Relaxed structures from a DFT study of interstitial Ag at the Te core of the 30° Shockley partial in CdTe (F-43m)

They can include metastable forms and reference structures, such as a clean host or a free molecule. Learned potentials proposed many of the starting structures, and made any amorphous part.

The defect in the dipole's cell (AgCd288Te288, charge +2, net moment 1 μB), relaxed in r2SCAN:
577
Lattice="24.8616 -22.7179 1.0841 23.4425 22.7179 -1.3517 0 0 18.5481" pbc="T T T"
Cd 33.169 11.852 -0.651
Cd 17.093 11.762 -0.561
Te 17.128 14.619 -0.554
Te 27.873 7.082 -0.456
Cd 22.485 7.997 -0.455
Cd 30.531 8.052 -0.526
Te 22.474 10.838 -0.492
Te 30.509 10.88 -0.544
Cd 25.151 11.794 -0.487
Te 25.177 14.634 -0.458
Cd 19.822 15.549 -0.471
Cd 27.85 15.603 -0.496
Cd 27.945 4.251 -0.363
Te 19.888 18.398 -0.385
Te 27.911 18.441 -0.408
Cd 22.582 19.362 -0.364
Te 22.857 -0.488 -0.09
Te 30.88 -0.502 -0.132
Cd 25.515 0.465 -0.128
Cd 33.492 0.519 -0.131
Cd 17.61 0.495 -0.023
Te 28.432 -4.263 0.074
Cd 23.038 -3.319 0.097
Cd 31.108 -3.339 0.107
Te 20.374 -4.268 0.201
Te 36.627 -4.205 0.2
Cd 20.442 -7.102 0.275
Cd 36.604 -7.088 0.311
Te 17.774 -8.049 0.439
Cd 15.07 -3.45 0.502
Te 15.063 -0.637 0.451
Cd 12.404 -7.137 0.637
Cd 39.337 -3.387 0.609
Te 12.394 -4.312 0.745
Te 9.724 -8.043 0.756
Cd 7.139 -3.294 0.875
Te 39.597 -0.51 0.917
Te 47.599 -0.512 0.86
Cd 44.949 0.453 0.922
Te 7.291 -0.454 1.012
Cd 12.541 0.548 0.959
Cd 4.63 0.496 1.088
Te 4.86 3.329 1.309
Cd 7.555 4.279 1.312
Cd 39.95 4.367 1.33
Te 12.987 3.321 1.395
Te 7.639 7.121 1.411
Te 39.925 7.169 1.419
Cd 10.334 8.042 1.486
Cd 37.239 0.756 1.572
Te 37.248 3.511 1.64
Cd 34.531 8.122 1.635
Cd 13.067 11.804 1.619
Cd 15.739 4.126 1.716
Te 15.731 6.995 1.699
Te 34.528 10.936 1.658
Te 31.892 7.115 1.789
Cd 18.416 7.955 1.808
Te 18.434 10.81 1.763
Te 26.497 10.858 1.831
Cd 21.117 11.76 1.825
Cd 29.165 11.825 1.78
Te 21.156 14.608 1.847
Te 29.181 14.659 1.817
Te 21.249 3.28 1.917
Cd 31.931 4.293 1.868
Te 23.845 7.067 1.87
Cd 26.516 8.022 1.86
Cd 23.837 15.568 1.864
Te 23.905 18.411 1.949
Cd 26.584 19.391 1.919
Te 29.303 3.294 1.962
Cd 23.922 4.231 1.962
Te 26.885 -0.495 2.188
Te 34.872 -0.5 2.2
Cd 21.53 0.462 2.238
Cd 29.531 0.472 2.171
Te 18.878 -0.502 2.336
Cd 24.392 -18.455 2.442
Te 24.4 -4.269 2.41
Te 32.5 -4.253 2.438
Cd 27.067 -3.327 2.383
Te 21.714 -19.437 2.521
Te 24.469 -15.62 2.534
Cd 27.148 -14.659 2.49
Te 27.177 -11.819 2.526
Cd 29.857 -10.876 2.523
Te 29.855 -8.03 2.493
Cd 24.47 -7.104 2.503
Cd 32.537 -7.11 2.534
Cd 35.192 -3.367 2.482
Cd 19.037 -3.333 2.527
Cd 19.177 -14.649 2.636
Te 35.234 -11.823 2.586
Cd 21.832 -10.878 2.59
Te 21.799 -8.048 2.58
Te 37.949 -8.046 2.645
Te 19.158 -11.832 2.693
Cd 40.649 -7.157 2.846
Cd 16.434 -7.137 2.783
Te 16.398 -4.314 2.834
Cd 13.771 -10.872 2.871
Te 13.754 -8.052 2.945
Te 40.705 -4.293 2.926
Cd 43.419 -3.376 3.018
Cd 8.406 -7.084 3.087
Cd 11.133 -3.313 3.098
Te 8.451 -4.252 3.183
Te 43.599 -0.528 3.23
Cd 40.988 0.505 3.241
Te 11.271 -0.471 3.268
Cd 8.618 0.511 3.342
Te 3.285 -0.484 3.389
Cd 0.628 0.471 3.451
Te 8.902 3.336 3.631
Te 41.181 3.308 3.632
Cd 11.614 4.255 3.713
Te 11.676 7.099 3.813
Cd 38.584 8.099 3.752
Te 35.895 7.207 3.944
Te 14.404 10.834 3.949
Cd 35.852 4.411 3.972
Cd 14.387 7.97 4.007
Cd 33.17 11.852 3.986
Te 17.153 3.211 4.08
Te 19.79 7.029 4.134
Cd 30.533 8.053 4.11
Te 22.468 10.828 4.145
Te 30.51 10.881 4.093
Cd 17.093 11.763 4.075
Te 17.128 14.619 4.083
Cd 27.844 15.6 4.142
Te 33.28 3.32 4.194
Cd 19.841 4.183 4.213
Te 27.876 7.085 4.179
Cd 22.471 7.984 4.182
Cd 25.144 11.788 4.15
Te 25.171 14.629 4.179
Cd 19.821 15.549 4.166
Te 27.902 18.438 4.229
Te 25.298 3.292 4.288
Cd 27.952 4.255 4.272
Te 19.886 18.398 4.251
Cd 22.58 19.362 4.272
Te 22.917 -0.5 4.528
Te 30.88 -0.502 4.506
Cd 25.561 0.47 4.501
Cd 33.492 0.517 4.507
Cd 17.489 0.426 4.641
Cd 28.387 -18.44 4.715
Te 28.433 -4.263 4.71
Cd 23.056 -3.332 4.729
Cd 31.108 -3.339 4.743
Te 25.704 -19.414 4.755
Cd 20.427 -18.456 4.848
Te 28.478 -15.601 4.805
Cd 31.163 -14.65 4.813
Te 31.206 -11.804 4.844
Cd 25.835 -10.88 4.846
Te 25.817 -8.042 4.823
Cd 28.492 -7.106 4.806
Te 20.401 -4.29 4.828
Te 36.626 -4.205 4.837
Te 20.473 -15.63 4.946
Cd 23.149 -14.665 4.859
Te 23.159 -11.831 4.904
Cd 33.895 -10.875 4.901
Te 33.913 -8.017 4.862
Cd 20.459 -7.118 4.907
Cd 36.603 -7.087 4.949
Cd 17.816 -10.928 5.025
Te 17.806 -8.111 5.052
Te 15.12 -11.805 5.176
Cd 15.082 -3.428 5.199
Cd 39.337 -3.388 5.245
Cd 12.409 -7.133 5.282
Te 9.729 -8.043 5.395
Te 12.404 -4.311 5.401
Cd 7.13 -3.297 5.515
Te 47.596 -0.512 5.495
Te 7.255 -0.457 5.633
Te 39.599 -0.511 5.554
Cd 12.511 0.508 5.639
Cd 44.947 0.453 5.559
Te 15.078 -0.655 5.684
Cd 4.601 0.501 5.713
Te 4.855 3.331 5.947
Te 12.982 3.297 6.036
Cd 7.551 4.283 5.951
Cd 39.95 4.364 5.967
Te 7.637 7.124 6.048
Te 39.925 7.166 6.057
Cd 10.335 8.036 6.136
Cd 37.239 0.754 6.208
Te 37.248 3.509 6.278
Te 15.73 6.984 6.336
Cd 34.529 8.116 6.273
Te 34.523 10.929 6.295
Cd 13.066 11.803 6.257
Cd 15.734 4.111 6.357
Te 31.89 7.112 6.426
Cd 18.412 7.951 6.441
Te 18.432 10.807 6.398
Cd 29.166 11.823 6.417
Te 21.262 3.28 6.547
Cd 31.931 4.292 6.506
Te 23.849 7.072 6.505
Cd 26.52 8.024 6.496
Te 26.497 10.859 6.467
Cd 21.115 11.758 6.461
Te 21.154 14.606 6.484
Te 29.177 14.656 6.454
Cd 23.834 15.568 6.5
Te 29.303 3.294 6.599
Cd 23.93 4.238 6.593
Te 23.901 18.411 6.585
Cd 26.579 19.392 6.555
Te 26.891 -0.493 6.837
Te 34.872 -0.5 6.838
Cd 21.614 0.468 6.844
Cd 29.536 0.472 6.813
Te 18.991 -0.525 6.906
Cd 27.072 -3.325 7.022
Cd 24.389 -18.454 7.079
Cd 27.145 -14.657 7.126
Te 29.853 -8.029 7.13
Cd 24.472 -7.105 7.144
Te 24.407 -4.27 7.053
Te 32.499 -4.251 7.075
Cd 35.192 -3.367 7.12
Te 21.711 -19.437 7.159
Te 24.466 -15.619 7.172
Te 27.175 -11.817 7.163
Te 35.234 -11.828 7.227
Cd 21.831 -10.882 7.23
Cd 29.855 -10.875 7.16
Te 21.803 -8.052 7.224
Cd 32.536 -7.108 7.171
Cd 19.062 -3.35 7.153
Cd 19.179 -14.656 7.278
Te 19.159 -11.839 7.341
Te 37.948 -8.046 7.282
Cd 16.467 -7.253 7.396
Te 16.474 -4.449 7.427
Cd 13.765 -10.886 7.509
Cd 40.648 -7.158 7.483
Te 13.758 -8.069 7.582
Te 40.704 -4.293 7.563
Cd 8.401 -7.09 7.723
Cd 43.418 -3.377 7.656
Cd 11.113 -3.291 7.733
Te 8.441 -4.261 7.819
Te 11.149 -0.459 7.917
Te 43.6 -0.529 7.869
Cd 40.989 0.504 7.879
Te 3.278 -0.482 8.026
Cd 8.523 0.529 7.978
Cd 0.621 0.471 8.088
Te 8.892 3.344 8.273
Te 41.181 3.307 8.27
Cd 11.625 4.221 8.36
Cd 38.585 8.097 8.39
Te 11.678 7.073 8.457
Cd 35.853 4.411 8.61
Te 35.895 7.207 8.582
Cd 14.384 7.963 8.64
Te 14.403 10.827 8.585
Cd 33.173 11.856 8.623
Te 17.194 3.228 8.709
Cd 30.535 8.055 8.748
Te 30.513 10.883 8.73
Cd 17.091 11.759 8.711
Te 17.127 14.616 8.719
Te 33.28 3.32 8.833
Cd 19.868 4.207 8.842
Te 19.802 7.049 8.768
Te 27.878 7.087 8.816
Cd 22.483 7.994 8.818
Te 22.472 10.836 8.782
Cd 25.148 11.792 8.788
Te 25.171 14.631 8.816
Cd 19.819 15.548 8.802
Cd 27.843 15.6 8.779
Te 25.299 3.295 8.924
Cd 27.953 4.257 8.909
Te 19.885 18.397 8.888
Te 27.896 18.437 8.866
Cd 22.578 19.362 8.91
Te 15.041 -0.673 9.125
Te 30.881 -0.501 9.148
Cd 33.494 0.517 9.147
Te 22.918 -0.495 9.182
Cd 17.623 0.439 9.187
Cd 25.562 0.473 9.15
Te 25.7 -19.414 9.392
Cd 28.382 -18.438 9.352
Te 28.475 -15.599 9.442
Cd 31.16 -14.649 9.45
Cd 28.492 -7.104 9.445
Te 28.433 -4.262 9.352
Cd 23.066 -3.326 9.371
Cd 31.109 -3.338 9.382
Cd 20.426 -18.457 9.488
Cd 23.149 -14.664 9.498
Te 23.158 -11.83 9.545
Te 31.205 -11.803 9.481
Cd 25.834 -10.88 9.485
Cd 33.893 -10.873 9.538
Te 25.818 -8.041 9.465
Te 33.912 -8.015 9.499
Cd 20.461 -7.117 9.548
Te 20.412 -4.288 9.472
Te 36.626 -4.204 9.475
Te 20.473 -15.631 9.59
Cd 36.602 -7.087 9.586
Cd 17.82 -10.936 9.679
Te 17.814 -8.12 9.717
Cd 15.109 -3.425 9.703
Te 15.122 -11.807 9.814
Cd 12.414 -7.116 9.91
Cd 39.337 -3.388 9.883
Te 9.736 -8.039 10.028
Te 12.423 -4.293 10.019
Cd 7.124 -3.303 10.146
Te 47.597 -0.512 10.135
Te 39.6 -0.511 10.193
Cd 12.649 0.454 10.208
Cd 44.947 0.453 10.198
Te 7.221 -0.462 10.285
Cd 4.575 0.505 10.362
Te 4.849 3.333 10.584
Cd 7.544 4.288 10.588
Cd 39.951 4.365 10.606
Te 13.026 3.256 10.671
Te 7.634 7.128 10.686
Te 39.926 7.167 10.696
Cd 37.241 0.755 10.846
Cd 10.334 8.036 10.766
Te 37.248 3.51 10.916
Cd 34.531 8.122 10.91
Te 34.528 10.936 10.932
Cd 13.066 11.802 10.891
Cd 15.762 4.116 10.98
Te 15.737 6.987 10.969
Te 18.434 10.811 11.035
Cd 31.931 4.294 11.143
Te 23.851 7.071 11.142
Te 31.892 7.116 11.064
Cd 18.418 7.955 11.076
Cd 26.521 8.025 11.134
Te 26.5 10.86 11.104
Cd 21.117 11.76 11.098
Cd 29.168 11.826 11.053
Te 21.154 14.609 11.121
Te 29.183 14.66 11.089
Cd 23.835 15.569 11.138
Te 21.26 3.286 11.184
Te 29.303 3.296 11.237
Cd 23.931 4.235 11.23
Te 23.9 18.411 11.223
Cd 26.578 19.391 11.194
Te 18.911 -0.509 11.539
Te 26.89 -0.492 11.484
Te 34.874 -0.499 11.478
Cd 21.552 0.468 11.468
Cd 29.535 0.474 11.455
Cd 24.388 -18.453 11.717
Te 24.406 -4.267 11.699
Te 32.499 -4.25 11.714
Cd 27.072 -3.325 11.664
Te 21.711 -19.437 11.799
Te 24.466 -15.619 11.811
Cd 27.145 -14.656 11.765
Te 27.175 -11.817 11.802
Cd 29.855 -10.874 11.797
Te 29.853 -8.028 11.769
Cd 24.473 -7.103 11.785
Cd 32.535 -7.107 11.809
Cd 35.192 -3.366 11.758
Cd 19.052 -3.339 11.772
Cd 19.18 -14.655 11.922
Te 35.234 -11.828 11.861
Cd 21.832 -10.877 11.871
Te 21.802 -8.047 11.869
Te 37.949 -8.047 11.918
Te 19.162 -11.838 11.995
Cd 16.447 -7.167 12.013
Te 16.424 -4.35 12.022
Cd 13.77 -10.872 12.142
Cd 40.649 -7.159 12.119
Te 13.759 -8.052 12.213
Te 40.705 -4.294 12.2
Cd 43.419 -3.377 12.293
Cd 8.407 -7.084 12.354
Te 8.451 -4.254 12.448
Cd 11.126 -3.29 12.353
Te 11.212 -0.451 12.493
Te 43.601 -0.53 12.508
Cd 40.99 0.505 12.518
Cd 8.57 0.525 12.578
Te 3.273 -0.484 12.679
Cd 0.617 0.47 12.732
Te 8.903 3.342 12.899
Te 41.182 3.308 12.909
Cd 11.635 4.219 12.965
Cd 38.586 8.106 13.026
Te 11.682 7.071 13.082
Cd 35.853 4.415 13.247
Te 35.897 7.212 13.219
Te 14.404 10.829 13.221
Cd 14.387 7.965 13.271
Cd 17.092 11.761 13.348
Cd 33.173 11.858 13.259
Te 17.197 3.249 13.354
Te 19.804 7.055 13.406
Cd 30.534 8.055 13.385
Te 22.474 10.839 13.419
Te 30.513 10.884 13.367
Cd 25.151 11.795 13.424
Te 17.128 14.618 13.357
Cd 19.82 15.549 13.44
Cd 27.849 15.603 13.414
Te 33.281 3.322 13.47
Cd 19.876 4.215 13.484
Cd 27.949 4.255 13.547
Te 27.877 7.085 13.454
Cd 22.486 7.998 13.455
Te 25.175 14.634 13.453
Te 19.887 18.398 13.527
Te 27.906 18.44 13.501
Cd 22.581 19.361 13.55
Te 25.294 3.293 13.564
Te 14.981 -0.64 13.673
Te 22.877 -0.49 13.807
Te 30.88 -0.5 13.789
Cd 17.567 0.462 13.847
Cd 25.53 0.469 13.783
Cd 33.492 0.519 13.786
Te 25.7 -19.415 14.029
Cd 28.381 -18.438 13.991
Te 28.433 -4.262 13.992
Cd 23.047 -3.321 14.007
Cd 31.108 -3.338 14.021
Cd 20.427 -18.455 14.128
Te 28.476 -15.6 14.079
Cd 23.15 -14.662 14.137
Cd 31.16 -14.647 14.089
Te 31.206 -11.802 14.117
Cd 25.836 -10.879 14.124
Te 25.817 -8.04 14.106
Te 33.914 -8.014 14.134
Cd 28.493 -7.104 14.084
Te 20.384 -4.271 14.107
Te 36.627 -4.205 14.111
Te 20.474 -15.628 14.234
Te 23.16 -11.828 14.186
Cd 33.894 -10.872 14.172
Cd 20.45 -7.103 14.184
Cd 36.604 -7.087 14.222
Cd 17.81 -10.892 14.311
Te 17.788 -8.07 14.338
Te 15.122 -11.796 14.449
Cd 15.079 -3.388 14.35
Cd 12.412 -7.119 14.544
Cd 39.338 -3.388 14.52
Te 9.733 -8.036 14.664
Te 12.41 -4.292 14.654
Cd 7.134 -3.296 14.777
Te 39.598 -0.511 14.828
Te 47.599 -0.513 14.78
Cd 12.584 0.504 14.837
Cd 44.949 0.451 14.838
Te 7.267 -0.455 14.903
Cd 4.61 0.5 14.994
Te 4.857 3.331 15.217
Cd 7.553 4.283 15.218
Cd 39.952 4.371 15.242
Te 13.009 3.286 15.306
Te 7.638 7.124 15.32
Te 39.926 7.174 15.332
Cd 10.336 8.037 15.391
Cd 37.242 0.759 15.482
Cd 34.53 8.123 15.546
Cd 13.067 11.802 15.527
Te 37.25 3.514 15.552
Cd 15.752 4.13 15.615
Te 15.734 6.997 15.608
Te 34.527 10.937 15.569
Te 31.891 7.115 15.701
Cd 18.419 7.959 15.714
Te 18.435 10.814 15.673
Te 26.5 10.86 15.741
Cd 21.118 11.762 15.736
Cd 29.168 11.826 15.69
Te 29.183 14.661 15.726
Te 21.256 3.285 15.827
Cd 31.928 4.293 15.78
Te 23.85 7.071 15.78
Cd 26.52 8.024 15.771
Te 21.157 14.611 15.758
Cd 23.839 15.57 15.775
Cd 26.588 19.393 15.831
Te 29.3 3.295 15.874
Cd 23.928 4.235 15.87
Te 23.908 18.413 15.861
Te 26.87 -0.492 16.115
Te 34.876 -0.499 16.113
Cd 21.539 0.465 16.115
Cd 29.519 0.472 16.089
Te 18.883 -0.5 16.19
Te 24.392 -4.262 16.332
Cd 27.062 -3.324 16.299
Ag 14.938 -0.656 16.341
Te 21.714 -19.44 16.435
Cd 24.391 -18.455 16.356
Te 24.469 -15.621 16.447
Cd 27.148 -14.658 16.403
Te 27.178 -11.819 16.439
Cd 29.858 -10.876 16.435
Te 29.857 -8.03 16.405
Cd 24.465 -7.098 16.42
Cd 32.538 -7.108 16.445
Te 32.502 -4.251 16.35
Cd 35.194 -3.366 16.394
Cd 19.038 -3.334 16.423
Te 35.235 -11.827 16.495
Cd 21.827 -10.87 16.506
Te 21.792 -8.039 16.503
Cd 19.174 -14.633 16.556
Te 19.151 -11.813 16.624
Te 37.949 -8.047 16.555
Cd 16.44 -7.145 16.66
Te 16.396 -4.319 16.676
Cd 13.769 -10.87 16.779
Cd 40.649 -7.158 16.757
Te 40.704 -4.294 16.837
Te 13.756 -8.049 16.85
Cd 43.419 -3.378 16.931
Cd 8.408 -7.082 16.992
Cd 11.123 -3.294 16.994
Te 8.448 -4.25 17.087
Te 43.597 -0.53 17.145
Te 11.234 -0.451 17.15
Cd 8.581 0.516 17.225
Cd 40.988 0.506 17.153
Te 3.298 -0.482 17.312
Cd 0.638 0.468 17.368
Te 8.9 3.338 17.536
Te 41.182 3.309 17.543
Cd 11.617 4.245 17.603
Te 11.677 7.091 17.718
Cd 38.586 8.109 17.663
Cd 35.853 4.416 17.883
Te 35.898 7.213 17.855
Cd 14.386 7.97 17.914
Te 14.405 10.833 17.859
Te 17.182 3.257 17.992
Te 19.801 7.055 18.045
Te 33.281 3.322 18.105
Cd 19.869 4.217 18.123
Te 25.289 3.29 18.203
Cd 28.389 -18.442 18.626
Te 25.707 -19.416 18.666
Te 28.48 -15.603 18.717
Cd 31.165 -14.652 18.725
Te 25.818 -8.042 18.734
Cd 28.493 -7.105 18.718
Cd 20.427 -18.455 18.76
Cd 23.151 -14.663 18.771
Te 23.16 -11.83 18.814
Te 31.208 -11.806 18.755
Cd 25.836 -10.88 18.758
Cd 33.896 -10.874 18.808
Te 33.914 -8.016 18.772
Te 20.474 -15.628 18.858
Cd 17.804 -10.873 18.948
Te 15.121 -11.793 19.086
